First-principles data

| crystal | space group | system | theory | remark | result |
|---|---|---|---|---|---|
| GeSi2N4 | Pm, monoclinic | substitutional Ga on the Ge site (Ga(Ge)) (site 1 of 2), 1-in-4 replacement | DFT (r2SCAN) | doubtful: the moment doesn't fit the electron count, so bands are partly filled on this k-mesh | M_tot per cell 0.751 μB; largest local spin magnetic moment μ_spin 0.196 μB |
| Ge3SiO8 | C2 | neutral Ge vacancy (site 2 of 2), 24-atom cell | PBE+D3 | - | M_tot per cell 4 μB; largest local spin magnetic moment μ_spin 0.944 μB |
| SrTiO3 | R3m | neutral Ti vacancy, 35-atom cell | DFT (LDA) | doubtful | M_tot per cell 3.999 μB |
| rorisite (CaFCl) | P4/nmm, tetragonal | neutral Ca-site vacancy (V(Ca)), supercell of 48 atoms | r²SCAN+D4 | - | M_tot per cell 2 μB; largest local spin magnetic moment μ_spin 0.198 μB |
| 2H-molybdenum diselenide | P63/mmc, hexagonal | substitutional Sb on the Mo site (Sb(Mo)), 1-in-8 replacement | DFT (LDA) | doubtful: the moment doesn't fit the electron count, so bands are partly filled on this k-mesh | M_tot per cell 0.772 μB; largest local spin magnetic moment μ_spin 0.205 μB |
| aluminum nitride | R-3m, rhombohedral | neutral Al-site vacancy (V(Al)), +0.8% biaxial strain in the (111) plane, 32-atom supercell | vdW-DF | doubtful: the moment doesn't fit the electron count, so bands are partly filled on this k-mesh | M_tot per cell 0.545 μB; largest local spin magnetic moment μ_spin 0.046 μB |
| CaMg14Mn | Amm2 | neutral C interstitial, 32-atom cell | DFT (LDA) | doubtful | M_tot per cell 6.487 μB |
| lead tetrafluorostannate | C2221, orthorhombic | substitutional In on the Sn site (In(Sn)), 1-in-4 replacement | DFT (LDA) | doubtful | M_tot per cell 1 μB |
| GaAlNP | R3m, rhombohedral | neutral Al-site vacancy (V(Al)), supercell of 28 atoms | DFT (LDA) | doubtful | M_tot per cell 0.409 μB; largest local spin magnetic moment μ_spin 0.112 μB |
| Cu2InGaO4 (copper indium gallium oxide) | P-3m1, trigonal | substitutional Hg on the In site (Hg(In)), 1-in-4 replacement | PBE+D3(BJ) | doubtful: the run may have ended in a false, metastable or unconverged electronic or spin state | M_tot per cell 0.011 μB; largest local spin magnetic moment μ_spin 0.001 μB |
| MgZnO2 | R-3m | Li substituting for Zn, 1 in 8 | DFT (r2SCAN) | - | M_tot per cell 0.999 μB; largest local spin magnetic moment μ_spin 0.134 μB |
| Sc3InN4 (scandium indium nitride) | P4/mmm, tetragonal | neutral Sc-site vacancy (V(Sc)) (site 2 of 2), supercell of 32 atoms | DFT-PBEsol | doubtful | M_tot per cell 0.059 μB; largest local spin magnetic moment μ_spin 0.008 μB |
| LiMnAs (lithium manganese arsenide) | P4/nmm, tetragonal | substitutional Zn on the Li site (Zn(Li)), 1-in-8 replacement | DFT (r2SCAN) | - | M_tot per cell 0.000 μB; largest local spin magnetic moment μ_spin 3.763 μB |
| Si2N2O | Cmc21 | As substituting for O, 1 in 6 | DFT-PBE | - | M_tot per cell 1 μB; largest local spin magnetic moment μ_spin 0.372 μB |
| NaCrSe2 (sodium chromium selenide) | R-3m, rhombohedral | substitutional Cd on the Na site (Cd(Na)), 1-in-7 replacement | DFT-PBE | - | M_tot per cell 22 μB; largest local spin magnetic moment μ_spin 3.148 μB |
| Al4Se3S | P3m1 | As substituting for S, 25% As | DFT (LDA) | doubtful | M_tot per cell 0.997 μB |
| InGaAsSb | P3m1 | neutral Ga vacancy (next to 4 As), 32-atom cell | SCAN | doubtful: the moment doesn't fit the electron count, so bands are partly filled on this k-mesh | M_tot per cell 0.778 μB; largest local spin magnetic moment μ_spin 0.185 μB |
| Hf2ZrTiO8 (hafnium zirconium titanium oxide) | Pmm2, orthorhombic | substitutional F on the O site (F(O)) (site 2 of 6), 1-in-16 replacement | PBE+U | - | M_tot per cell 1 μB; largest local spin magnetic moment μ_spin 0.641 μB |
| YSc4N5 | R-3m | Si substituting for N (site 1 of 3), 1 in 15 | DFT-PBE | doubtful: the moment doesn't fit the electron count, so bands are partly filled on this k-mesh | M_tot per cell 0.856 μB; largest local spin magnetic moment μ_spin 0.197 μB |
| LaY2LuO6 (lanthanum yttrium lutetium oxide) | P3m1, trigonal | substitutional Mg on the Lu site (Mg(Lu)), 1-in-4 replacement | DFT-PBEsol | - | M_tot per cell 0.997 μB; largest local spin magnetic moment μ_spin 0.159 μB |
| GeSi3 | P3m1 | Mg substituting for Si (site 5 of 9), 1 in 27 | DFT (r2SCAN) | doubtful: the moment doesn't fit the electron count, so bands are partly filled on this k-mesh | M_tot per cell 0.875 μB; largest local spin magnetic moment μ_spin 0.059 μB |
| gallium(II) telluride | - | neutral Ga-site vacancy (V(Ga)) in a sheet, supercell of 36 atoms | RPBE | doubtful: the moment doesn't fit the electron count, so bands are partly filled on this k-mesh | M_tot per cell 0.589 μB; largest local spin magnetic moment μ_spin 0.178 μB |
| CaCuF4 | I4/mcm | O substituting for F, 1 in 16 | LDA+U | - | M_tot per cell 3 μB; largest local spin magnetic moment μ_spin 0.841 μB |
| wurtzite InP | P63mc | neutral In vacancy, 36-atom cell | HSE06+D3(BJ) | doubtful | M_tot per cell 3 μB |
| zinc-blende MgSe | F-43m | Fe substituting for Mg, 1 in 27 | DFT (r2SCAN) | - | M_tot per cell 4 μB; largest local spin magnetic moment μ_spin 3.445 μB |
| GaAlP2 (gallium aluminum phosphide) | R3m, rhombohedral | neutral P-site vacancy (V(P)) (next to 1 Al and 3 Ga), supercell of 28 atoms | DFT-PBEsol | doubtful: the moment doesn't fit the electron count, so bands are partly filled on this k-mesh | M_tot per cell 0.820 μB; largest local spin magnetic moment μ_spin 0.071 μB |
| tetragonal lanthanum vanadate | I41/amd, tetragonal | substitutional N on the O site (N(O)), 12.5% N doping | DFT (r2SCAN) | - | M_tot per cell 1 μB |
| RuIrCo intermetallic | P3m1, trigonal | neutral Ru antisite on the Co site (Ru(Co)), supercell of 27 atoms | DFT (r2SCAN) | doubtful | M_tot per cell 14.48 μB |
| Hf2ZrSe6 (hafnium zirconium selenide) | P-3m1, trigonal | neutral Zr-site vacancy (V(Zr)), supercell of 36 atoms | DFT-PBE | doubtful | M_tot per cell 0.223 μB; largest local spin magnetic moment μ_spin 0.048 μB |
| Rb3Cr2Cl9 (rubidium chromium chloride) | P63/mmc, hexagonal | substitutional W on the Cr site (W(Cr)), 1-in-4 replacement | DFT-PBEsol | doubtful | M_tot per cell 6 μB |
| Sc2GaAlO6 (scandium gallium aluminum oxide) | R3, rhombohedral | neutral Al-site vacancy (V(Al)), supercell of 40 atoms | revTPSS | - | M_tot per cell 3 μB; largest local spin magnetic moment μ_spin 0.378 μB |
| HfZr2TiO8 (hafnium zirconium titanium oxide) | Pm, monoclinic | neutral interstitial H atom (H(i)), supercell of 24 atoms | DFT-PBEsol | - | M_tot per cell 1 μB; largest local spin magnetic moment μ_spin 0.452 μB |